We ran ωB97M-V/SMD//B3LYP-D4 on NH₃-facilitated water attack on cluster-modeled SiCN (Si(CH₃)(NH₂)₂-NHSiH₃) with Si-N bond rupture in an aqueous medium (3 additional explicit water molecules, 1 M etchant, associative mechanism) (remark: this method missed its lab check; the change with temperature is unreliable; ωB97M-V's Si-N barriers are far below those from measured etch rates) and found that its Δ‡G at 80 °C (greatest increase from the reactants or any preceding local minimum) is 93.9 kJ/mol and its common logarithm of the transition-state theory (TST) rate per bond per second in 1 molar etchant at 80 °C is -1.0.

When the aqueous-phase reaction In(OH)F(H₂O)-NHIn(OH)₂(H₂O) + H₂O₂ breaking the In-N bond but not the O-O bond of H₂O₂ (cluster model of InN) (3 extra explicit H2O, [etchant] = 1 M, incoming ligand coordinates to the metal first) is calculated with ωB97M-V/SMD//B3LYP-D4 (remark: this method missed its lab check; the change with temperature is unreliable; the metal has fewer neighbors than in many solids, so may react far more easily than its film; the metal may hold too few waters; ωB97M-V's barriers on metals are below measured ones; forms with a further bridge, which can be much lower, were left out), the effective activation Gibbs energy at 80 °C (maximum rise above the lowest preceding minimum, reactants and off-path minima included) is 70.9 kJ/mol and the common logarithm of the transition-state theory (TST) rate per bond per second in 1 molar etchant at 80 °C is 2.4.

We ran ωB97M-V/SMD//B3LYP-D4 on Si–Ge bond cleavage in SiH₂(GeH₃)-GeH₃ (a cluster model of SiGe) by F⁻ in aqueous solution (2 additional explicit water molecules, 1 M etchant, associative mechanism) (remark: this method missed its lab check; the change with temperature is unreliable; ωB97M-V's barriers for Ge and SiGe are far above those from measured etch rates) and found that its Δ‡G at 80 °C (greatest increase from the reactants or any preceding local minimum) is 72.2 kJ/mol and its common logarithm of the transition-state theory (TST) rate per bond per second in 1 molar etchant at 80 °C is 2.2.

We ran ωB97M-V/SMD//B3LYP-D4 on the wet chemical oxidation of the Si-Ge bond in SiGe (cluster model Si(GeH₃)(OH)₂-GeH₃) by aqueous H₂O₂ (explicit solvation by 6 extra waters, 1 molar etchant, oxidation in more than one elementary step) (remark: this method missed its lab check; the change with temperature is unreliable; ωB97M-V's barriers for Ge and SiGe are far above those from measured etch rates) and found that its Δ‡G at 80 °C (greatest increase from the reactants or any preceding local minimum) is 93.3 kJ/mol and its common logarithm of the transition-state theory (TST) rate per bond per second in 1 molar etchant at 80 °C is -0.9.

When Si–Si bond oxidation by ClO⁻ in water at a SiH(OH)-Si edge site of the H-capped Si10 cage cluster modeling Si(100) (explicit solvation by 3 extra waters, 1 molar etchant, oxidation in more than one elementary step) is calculated with ωB97M-V/SMD//B3LYP-D4 (remark: this method missed its lab check; the change with temperature is unreliable; only the oxidant's O transfer was searched, and its Cl transfer may be much faster), the Δ‡G at 80 °C (greatest increase from the reactants or any preceding local minimum) is 49.2 kJ/mol and the common logarithm of the transition-state theory (TST) rate per bond per second in 1 molar etchant at 80 °C is 5.6.

We ran ωB97M-V/SMD//B3LYP-D4 on the wet-etch step in which aqueous OH⁻ breaks the In-N bond of the InN cluster model InCl₂(H₂O)-NHIn(OH)₂(H₂O) (1 M etchant, +3 explicit H2O, hydrolytic cleavage) (remark: this method missed its lab check; the change with temperature is unreliable; the metal has fewer neighbors than in many solids, so may react far more easily than its film; the metal may hold too few waters; ωB97M-V's barriers on metals are below measured ones; forms with a further bridge, which can be much lower, were left out) and found that its Δ‡G at 80 °C (greatest increase from the reactants or any preceding local minimum) is 58.8 kJ/mol and its common logarithm of the transition-state theory (TST) rate per bond per second in 1 molar etchant at 80 °C is 4.2.

We ran ωB97M-V/SMD//B3LYP-D4 on H₃PO₄ attack on a ScF₂(H₂O)-OSc(OH)₂(H₂O) cluster representing Sc₂O₃ with Sc–O bond rupture in aqueous medium (3 extra explicit H2O, [etchant] = 1 M, incoming ligand coordinates to the metal first) (remark: this method missed its lab check; the change with temperature is unreliable; the metal has fewer neighbors than in many solids, so may react far more easily than its film; the metal may hold too few waters; ωB97M-V's barriers on metals are below measured ones; forms with a further bridge, which can be much lower, were left out) and found that its Δ‡G at 80 °C (greatest increase from the reactants or any preceding local minimum) is 48.0 kJ/mol, its common logarithm of the transition-state theory (TST) rate per bond per second in 1 molar etchant at 80 °C is 5.8, its Δ‡G at 160 °C (greatest increase from the reactants or any preceding local minimum) is 50.6 kJ/mol and its common logarithm of the transition-state theory (TST) rate per bond per second in 1 molar etchant at 160 °C is 6.9.

When H₃PO₄ attack on a Ti(OH)F₂-OTi(OH)₃ cluster representing TiO₂ with Ti–O bond rupture in aqueous medium (3 extra explicit H2O, [etchant] = 1 M, incoming ligand coordinates to the metal first) is calculated with ωB97M-V/SMD//B3LYP-D4 (remark: this method missed its lab check; the change with temperature is unreliable; the metal has fewer neighbors than in many solids, so may react far more easily than its film; the metal may hold too few waters; ωB97M-V's barriers on metals are below measured ones; forms with a further bridge, which can be much lower, were left out), the Δ‡G at 80 °C (greatest increase from the reactants or any preceding local minimum) is 56.1 kJ/mol, the common logarithm of the transition-state theory (TST) rate per bond per second in 1 molar etchant at 80 °C is 4.6, the Δ‡G at 160 °C (greatest increase from the reactants or any preceding local minimum) is 57.2 kJ/mol and the common logarithm of the transition-state theory (TST) rate per bond per second in 1 molar etchant at 160 °C is 6.1.

When acid hydrolysis of the Si–N bond in the silicon nitride cluster model Si(NH₂)₃-NH₂ by H₃O⁺ in aqueous solution (etchant at 1 mol/L, no additional explicit waters, associative path) is calculated with ωB97M-V/SMD//B3LYP-D4 (remark: this method missed its lab check; the change with temperature is unreliable; with so few waters the barrier may be far off; ωB97M-V's Si-N barriers are far below those from measured etch rates), the Δ‡G at 80 °C (greatest increase from the reactants or any preceding local minimum) is 64.4 kJ/mol, the common logarithm of the transition-state theory (TST) rate per bond per second in 1 molar etchant at 80 °C is 3.3, the Δ‡G at 160 °C (greatest increase from the reactants or any preceding local minimum) is 67.8 kJ/mol and the common logarithm of the transition-state theory (TST) rate per bond per second in 1 molar etchant at 160 °C is 4.8.

When the SiH₂(SiH₃)-H + H₂O₂ + HCl reaction in water oxidizing the Si-H bond (silicon cluster model) (one-step oxidation mechanism, with 3 additional explicit waters, etchant as a preformed complex at 1 M) is calculated with ωB97M-V/SMD//B3LYP-D4 (remark: this method missed its lab check; the change with temperature is unreliable; probably too high, as this functional overestimates saddles with a long O-O bond), the Δ‡G at 80 °C (greatest increase from the reactants or any preceding local minimum) is 153.3 kJ/mol and the decadic logarithm of the Eyring–Polanyi rate per bond in s⁻¹ at 80 °C with the pre-formed etchant complex at 1 mol dm⁻³ is -9.8.

When the aqueous cleavage of the Zr-O bond of ZrF₃-OSi(OH)₃ (a cluster model of a silicate of Zr) by water (pure-water hydrolysis, 3 explicit water molecules added) is calculated with ωB97M-V/SMD//B3LYP-D4 (remark: this method missed its lab check; the change with temperature is unreliable; the metal has fewer neighbors than in many solids, so may react far more easily than its film; the metal may hold too few waters; ωB97M-V's barriers on metals are below measured ones; forms with a further bridge, which can be much lower, were left out), the Δ‡G at 80 °C (greatest increase from the reactants or any preceding local minimum) is 53.7 kJ/mol, the base-10 logarithm of the per-bond Eyring rate (s⁻¹) in neat water at 80 °C is 4.9, the Δ‡G at 160 °C (greatest increase from the reactants or any preceding local minimum) is 54.9 kJ/mol and the base-10 logarithm of the per-bond Eyring rate (s⁻¹) in neat water at 160 °C is 6.3.

When aqueous Si-Ge scission with the HF/H₃O⁺ pair as the etchant (Si(GeH₃)₃-GeH₃ cluster for SiGe) (microsolvated by 3 additional H2O, c(preassociated etchant) = 1 mol/L, direct path without an adduct) is calculated with ωB97M-V/SMD//B3LYP-D4 (remark: this method missed its lab check; the change with temperature is unreliable; ωB97M-V's barriers for Ge and SiGe are far above those from measured etch rates), the Δ‡G at 80 °C (greatest increase from the reactants or any preceding local minimum) is 152.9 kJ/mol and the decadic logarithm of the Eyring–Polanyi rate per bond in s⁻¹ at 80 °C with the pre-formed etchant complex at 1 mol dm⁻³ is -9.7.